Computed values

| crystal | space group | system | method | remark | result |
|---|---|---|---|---|---|
| monoclinic hafnium(IV) oxide | P2_1/c, #14 | Se replacing O (Se_O), O site type: 4 × Hf at mean 2.20 Å, spin polarization 0 μB at q = +4 and 1 μB at q = +3, metastable minimum used for q = +3 | r2SCAN | it has rearranged away from the named sites; one charge is never the lowest (negative U); the host also self-traps holes; such energies were too low in their lab check | Franck-Condon photoionization energy for hole release from charge +4 3.64 eV |
| α-quartz SiO2 | P3221 | Ga on Si's site next to interstitial H, net spin 1 μB at charge -1 and 0 μB at charge -2, in a metastable form at charge -1 | HISS | one charge is never the lowest (negative U); the pair isn't bound at some charges; such values missed their lab check | vertical photoionization energy for electron emission from charge state -2 5.17 eV; vertical PL energy, valence band hole captured by the defect at q = -2 3.80 eV |
| beta-trisilicon tetranitride | P6_3/m, #176 | Hf replacing Si (Hf_Si), spin-polarized, total moment 1 μB at charge state -1 and 0 μB at charge state -2 | HISS | such values missed their lab check | vertical photoionization energy for electron emission from charge state -2 2.66 eV; vertical PL energy, valence band hole captured by the defect at q = -2 3.97 eV |
| monoclinic indium gallium zinc oxide | P2/m, #10 | vacancy-Si pair (V_O–Si_Ga), ordered cation arrangement, O site bonded to 1 Ga and 3 In at 2.15 Å on average, net magnetization 0 μB (q = +3), 1 μB (q = +2) | HSE06 | one charge is never the lowest (negative U); the pair isn't bound at some charges; such energies were too low in their lab check | vertical photoionization energy for electron emission from charge state +2 1.23 eV; vertical PL energy, valence band hole captured by the defect at q = +2 1.79 eV |
| m-zirconium(IV) oxide | - | Al replacing Zr (Al_Zr), spin-polarized, total moment 2 μB at charge state +1 and 1 μB at charge state 0 | HISS | the same atoms are lower as another defect; the host also self-traps holes; such values missed their lab check | Franck-Condon photoionization energy for hole release from charge +1 2.45 eV |
| β-gallium sesquioxide | C2/m, #12 | N replacing O (N_O), O site type: 3 × Ga at mean 1.87 Å, spin polarization 1 μB at q = 0 and 0 μB at q = -1, metastable minimum used for q = -1 | r2SCAN | such energies were too low in their lab check | vertical photoionization energy for electron emission from charge state -1 1.87 eV |